Calculated properties

- reaction PtCl2(CO)2* → PtCl2(CO)* + CO* on Si-terminated PtSi(011) (axes b < a < c) precovered with 17.7 Pt per nm², periodic surface cell of 1.58 square nanometres: optB88-vdW//rev-vdW-DF2 (remark: the same calculation in rev-vdW-DF2 missed its lab check on clean surfaces' barriers; the surface itself rearranges; an adsorbed state may be short-lived) activation barrier relative to the adsorbed reactant 0.01 eV
- amorphous In-Zn mixed oxide with a molar In-to-Zn ratio of 1:2, O atom (bonded to 2 In and 2 Zn; 3.76 Å from the defect) at an O vacancy (charge 0; the missing O was bonded to 5 Zn; nearest metals Zn at 1.7 Å, Zn at 1.8 Å, Zn at 2.0 Å, Zn at 2.1 Å and Zn at 2.5 Å): HSE06 on r2SCAN geometries (remark: such values missed their lab check; a learned potential made the glass; it may ionize in a larger cell) ¹⁷O NMR quadrupolar coupling parameter C_Q 2.27 MHz
- beta-Ga₂O₃, substitutional calcium impurity at the gallium site neighboring a substitutional titanium impurity at the gallium site, charge +1, spin 1/2, on the Ga site with 6 O at a mean 2.00 Å and the Ga site with 6 O at a mean 2.00 Å, about C1 symmetry, nucleus: Ti with 6 O at 1.81 to 2.11 Å, part of the defect, 5.12 Å from the atom with the most spin: HSE06 hybrid DFT (remark: not checked against measurements) ⁴⁷Ti quadrupolar coupling constant 12.9 MHz, quadrupolar asymmetry parameter ηQ 0.39
- aqueous hydrolysis intermediate for In-Sb bond scission in the InSb model cluster In(OH)₂(H₂O)-SbH₂ by H2O, 3 further explicit waters, in pure water, hydrolysis; at this point: with the bond broken and no new group other than water on the metal: B3LYP-D4/C-PCM indium–antimony separation along the bond to the leaving group 4.705 Å
- amorphous In-Ga-Zn oxide (In:Ga:Zn = 3:2:1), Zn atom (bonded to 4 O at 1.88 to 2.19 Å), defect-free, quenched sample 7: r2SCAN with semicore states (remark: such values missed their lab check; a learned potential made the glass) C_Q(⁶⁷Zn) 32.1 MHz
- α-quartz SiO₂(10-10) surface with 7.6 vicinal silanols/nm², band of the umbrella of CH3 bonded to Si (3 modes per cell) at the reacting site after the step O-H* + SiMe3(NMe2) → O-SiMe3* + HNMe2, slab model with a cell area of 1.3 nm²: r2SCAN+rVV10 (remark: not checked against measurements; the product may have lower forms) absolute IR intensity A per cell (E-field perpendicular to the surface) 18 km/mol
- a-InGaZnO₄ model prepared by cooling at 3 K/ps, O atom (bonded to 2 In, 1 Ga and 1 Zn; to 2 In and 1 Ga without the defect; 3.72 Å from the defect) at interstitial H (charge +1; as a hydroxyl; nearest metals Zn at 2.3 Å, Zn at 2.4 Å, Zn at 2.5 Å, Ga at 2.6 Å and In at 2.9 Å): HSE06 on r2SCAN geometries (remark: such values missed their lab check; a learned potential made the glass; includes a lasting rearrangement of the glass) ¹⁷O NMR quadrupolar coupling parameter C_Q -1.66 MHz
- monoclinic (P21/c) Hf0.5Zr0.5O2 with Ga on 9.38% of the cation sites and P on 9.38% of the cation sites, stress-free, one quasi-random Hf13Zr13Ga3P3O64 cell: DFT-LDA tr(ε^S)/3 (static, relative) 17.6, lowest principal clamped static permittivity ε^S 15.2, second-largest principal static permittivity at constant strain 17.1, largest principal static dielectric constant at fixed strain 20.4
- 2H-WSe2 (space group P63/mmc), N on Se's site next to N on Se's site, 2H polytype, at the measured lattice, charge 0, Cs symmetry, local vibrational mode: the 3rd highest of 8, shared by the defect's N and N: HSE06 hybrid DFT harmonic vibrational wavenumber 598 cm^-1
- cubic Ni₃Si (space group Pm-3m), interstitial chlorine, in 1 bar HCl + 1 bar H₂, provided no compound precipitates: RPBE on rescaled r2SCAN geometries (remark: not checked against measurements; the small cell strains the interstitial, raising its energy) base-10 logarithm of the solid solubility of chlorine at 100 °C in atoms per matrix atom -100.1, base-10 logarithm of the solid solubility of chlorine at 400 °C in atoms per matrix atom -57.4, base-10 logarithm of the solid solubility of chlorine at 800 °C in atoms per matrix atom -37.5
- clean Rh(111) surface after uptake of 12.1 O atoms/nm², removal of one surface atom as Rh(g), in-plane supercell area: 0.75 nm2: r2SCAN+rVV10 (remark: not checked against measurements; a rebuilt layer, which a real surface needn't reach; an upper bound; its electronic state is in doubt; r2SCAN+rVV10's magnetism here may be an artefact) ΔE_removal at the most favorable site found, with any ligands drawn from the surface 6.99 eV
- H interstitial near the HfO₂/GaAs(110) interface, 5.4 Å into the amorphous HfO2 from interface 1, the upper (110) face of GaAs against HfO2, bonded to 1 O at charge +1, bonded to 2 Hf at charge -1: r2SCAN meta-GGA (remark: one site in one model; one charge is only metastable; the H stays a proton, with its electrons on the stack's own atoms; the same calculation in HSE06 missed its lab check) Fermi level position above the GaAs VBM where the stable charge state changes between +1 and 0 1.36 eV, Fermi level position above the GaAs VBM where the stable charge state changes between 0 and -1 -1.61 eV